First-principles data

BaPd2Si in P6_3/mmc was studied in r2SCAN, where its mass density equals 6.890 g/cm³, its mean nearest-neighbor separation equals 2.741 Å, its a-axis lattice constant equals 4.296 Å, its unit cell dimension c equals 11.40 Å and its average nearest-neighbor distance at the 6-coordinate Pd site equals 2.609 Å. Within r2SCAN, Ti2Nb2Cr6CoNi in P2/m is found to have a mass density of 7.480 g/cm³, a mean nearest-neighbor separation of 2.499 Å, an a-axis lattice constant of 4.928 Å, a b of 4.706 Å, a unit cell dimension c of 6.817 Å and a conventional unit-cell parameter β of 93.21 deg. Cd2GeSe4 in Aem2 was studied in r2SCAN, where its mass density equals 5.329 g/cm³, its mean nearest-neighbor separation equals 2.467 Å, its a-axis lattice constant equals 8.125 Å, its b equals 7.994 Å and its unit cell dimension c equals 11.77 Å. Within r2SCAN, Sn3P4 in P-43m is found to have a mass density of 4.510 g/cm³, a mean nearest-neighbor separation of 2.544 Å, an a-axis lattice constant of 5.612 Å and an average nearest-neighbor distance at the 4-coordinate Sn site of 2.544 Å. HgMgSeTe in R3m was studied in PBEsol, where its mass density equals 5.805 g/cm³, its mean nearest-neighbor separation equals 2.646 Å, its a-axis lattice constant equals 4.453 Å, its unit cell dimension c equals 21.56 Å and its average nearest-neighbor distance at the 4-coordinate Mg site equals 2.706 Å. Within r2SCAN, ZrIrSi in P-62m is found to have a mass density of 10.78 g/cm³, a mean nearest-neighbor separation of 2.578 Å, an a-axis lattice constant of 6.463 Å, a unit cell dimension c of 3.978 Å and an average nearest-neighbor distance at the 15-coordinate Zr site of 3.028 Å. Within r2SCAN, Ir3Pd5 in P4/mmm is found to have a mass density of 15.70 g/cm³, a mean nearest-neighbor separation of 2.727 Å, an a-axis lattice constant of 2.745 Å, a unit cell dimension c of 15.56 Å and an average nearest-neighbor distance at the 12-coordinate Pd site of 2.755 Å. Within r2SCAN, Ni2P in P42/mnm is found to have a mass density of 6.045 g/cm³, a mean nearest-neighbor separation of 2.141 Å, an a-axis lattice constant of 4.769 Å, a unit cell dimension c of 3.584 Å and an average nearest-neighbor distance at the 6-coordinate P site of 2.163 Å. As measured, Ni2P (hexagonal, P-62m) has a density of 7.33 g/cm³ (theoretical density). Li3AsSSe3 in Cc was studied in r2SCAN, where its mass density equals 3.923 g/cm³, its mean nearest-neighbor separation equals 2.459 Å, its a-axis lattice constant equals 8.824 Å, its b equals 6.654 Å, its unit cell dimension c equals 10.52 Å and its conventional unit-cell parameter β equals 90.11 deg. InAl4P4Sb in Imm2 was studied in r2SCAN, where its mass density equals 3.382 g/cm³, its mean nearest-neighbor separation equals 2.430 Å, its a-axis lattice constant equals 4.008 Å, its b equals 4.032 Å, its unit cell dimension c equals 28.46 Å and its average nearest-neighbor distance at the 4-coordinate Sb site equals 2.667 Å. Within r2SCAN+rVV10, TaHf2S3Se3 in Cm is found to have a mass density of 7.083 g/cm³, a mean nearest-neighbor separation of 2.539 Å, an a-axis lattice constant of 13.61 Å, a b of 3.587 Å, a unit cell dimension c of 8.770 Å and a conventional unit-cell parameter β of 107.5 deg. Within PBEsol, Na2FeH4 in I4/mmm is found to have a mass density of 2.694 g/cm³, a mean nearest-neighbor separation of 1.857 Å, an a-axis lattice constant of 3.409 Å, a unit cell dimension c of 11.23 Å and an average nearest-neighbor distance at the 6-coordinate Fe site of 1.680 Å. Within PBEsol, half-Heusler TiNiSn is found to have a mass density of 7.402 g/cm³, a mean nearest-neighbor separation of 2.541 Å, an a-axis lattice constant of 5.869 Å and an average nearest-neighbor distance at the 4-coordinate Ti site of 2.541 Å. As measured, TiNiSn (F-43m) has a density of 7.14 g/cm³ (AgAsMg type, powder, X-ray density) and a = 5.93 Å (half-Heusler, MgAgAs type). GeSn2S4Se2 in C2/m was studied in HSE06+D3, where its mass density equals 4.688 g/cm³, its mean nearest-neighbor separation equals 2.511 Å, its a-axis lattice constant equals 18.82 Å, its b equals 3.627 Å, its unit cell dimension c equals 6.190 Å and its conventional unit-cell parameter β equals 91.51 deg. NbO2 in Pbca was studied in r2SCAN, where its mass density equals 6.419 g/cm³, its mean nearest-neighbor separation equals 2.056 Å, its a-axis lattice constant equals 4.984 Å, its b equals 5.287 Å, its unit cell dimension c equals 9.808 Å and its minimum Nb–neighbor distance d_min equals 2.028 Å. In the lab, NbO2 (I41/a) shows a density of 5.9 g/cm³ (single crystal, 293 K). PdCo2PtIn2 in P3m1 was studied in r2SCAN, where its mass density equals 11.36 g/cm³, its mean nearest-neighbor separation equals 2.664 Å, its a-axis lattice constant equals 4.471 Å, its unit cell dimension c equals 5.483 Å and its average distance from the In site to the atoms in its nearest-neighbour shell equals 2.696 Å. ordered GeTe0.75Se0.25 in Pm-3m was studied in PBEsol, where its mass density equals 6.337 g/cm³, its mean nearest-neighbor separation equals 2.910 Å, its a-axis lattice constant equals 5.820 Å and its average nearest-neighbor distance at the 6-coordinate Ge site equals 2.910 Å. Within PBEsol, Pd4Cu3Ga in Cmmm (Cmmm-ordered, unlike-pair fraction 42%) is found to have a mass density of 10.78 g/cm³, a mean nearest-neighbor separation of 2.565 Å, an a-axis lattice constant of 5.959 Å, a b of 11.95 Å and a unit cell dimension c of 5.933 Å. Within PBEsol, Ru5CoNi in R3m is found to have a mass density of 11.64 g/cm³, a mean nearest-neighbor separation of 2.564 Å, an a-axis lattice constant of 2.635 Å, a unit cell dimension c of 44.31 Å and an average nearest-neighbor distance at the 12-coordinate Ru site of 2.636 Å. Within r2SCAN, Ti5NbIr6 in Immm is found to have a mass density of 13.72 g/cm³, a mean nearest-neighbor separation of 2.625 Å, an a-axis lattice constant of 4.185 Å, a b of 7.023 Å, a unit cell dimension c of 12.24 Å and an average nearest-neighbor distance at the 13-coordinate Ir site of 2.819 Å. Within PBEsol, BaLa2Cu in R-3m is found to have a mass density of 5.722 g/cm³, a mean nearest-neighbor separation of 3.167 Å, an a-axis lattice constant of 3.927 Å, a unit cell dimension c of 31.21 Å and an average nearest-neighbor distance at the 6-coordinate Cu site of 2.913 Å. CaGeC2O6 in R-3 was studied in r2SCAN, where its mass density equals 3.175 g/cm³, its mean nearest-neighbor separation equals 1.504 Å, its a-axis lattice constant equals 4.998 Å, its unit cell dimension c equals 16.88 Å and its average nearest-neighbor distance at the 6-coordinate Ge site equals 2.343 Å. Pb2CdSnS4 in R-3m was studied in r2SCAN, where its mass density equals 6.572 g/cm³, its mean nearest-neighbor separation equals 2.871 Å, its a-axis lattice constant equals 4.102 Å, its unit cell dimension c equals 40.26 Å and its average nearest-neighbor distance at the 6-coordinate S site equals 2.904 Å. Within HSE06, MgSc2SiS6 in R-3 is found to have a mass density of 2.861 g/cm³, a mean nearest-neighbor separation of 2.393 Å, an a-axis lattice constant of 6.368 Å, a unit cell dimension c of 16.59 Å and an average distance from the S site to the atoms in its nearest-neighbour shell of 2.318 Å.